First-principles data

When rhombohedral BaNb2O3(AsO4)2 in R-3m is calculated with DFT-r2SCAN, the electron density of states mass is 1.7 m_e, the effective density of conduction states at 300 K is 5.5e+19 per cm³, the distance to the next conduction band is 0.24 eV, the hole mass is 4.5 m_e, the hole density of states mass is 11 m_e and the effective density of valence states at 300 K is 9.7e+20 per cm³.

We ran DFT-r2SCAN on triclinic BaSrSi4O4N4 in P1 and found that its bulk over shear modulus is 1.93, its longitudinal sound speed is 6.51 km/s, its transverse sound speed is 3.60 km/s, its mean sound speed is 4.01 km/s, its Debye temperature is 503 K and its minimum lattice thermal conductivity is 1.4 W/(m K).

We ran r²SCAN+rVV10 shifted to the HSE06 gap on rhombohedral Bi2GeSe4 in R-3m and found that its computed onset above band gap is 0.43 eV, its onset of direct absorption at 10 per μm is 1.67 eV, its direct absorption at 589 nm is 40 per μm and its efficiency of an ideal solar cell 0.5 μm thick by direct absorption is 21.0 %.

We ran r²SCAN+U on monoclinic Cr(SO4)F in C2/c and found that its distance to the next valence band of its spin is 0.15 eV.

We ran DFT-HSE06 on tetragonal Pt2RhSb in P4/mmm and found that its computed band gap is 0.00 eV.

When rhombohedral MnV2Se4S2 in R3m is calculated with r²SCAN+rVV10 (remark: metallic, and in good metals electrons carry most of the heat), the bulk over shear modulus is 1.77, the longitudinal sound speed is 3.78 km/s, the transverse sound speed is 2.15 km/s, the mean sound speed is 2.39 km/s, the Debye temperature is 263 K and the minimum lattice thermal conductivity is 0.61 W/(m K).

We ran DFT-r2SCAN on Zr2FeNi3 in R-3m and found that its permittivity at 633 nm (ε1) is -2.6 and its permittivity at 633 nm (ε2) is 27.

When triclinic C14H18CdO12S2 in P-1 is calculated with r²SCAN+rVV10, the mean Bader basin volume (Cd) is 14.6 Å³, the mean Bader basin volume (H) is 3.4 Å³, the mean Bader basin volume (C) is 9.5 Å³, the mean Bader basin volume (O) is 16.8 Å³ and the mean Bader basin volume (S) is 13.3 Å³.